Calculated properties

GGA-PBEsol gives random substitution of iridium by molybdenum in Ir (space group Fm3̄m, #225) (12.0 defects per 100 lattice sites) a typical dNN(Mo–Mo) of 2.81 Å, a typical interatomic distance from molybdenum to the closest iridium atom of 2.67 Å and a typical dNN(Ir–Ir) of 2.69 Å.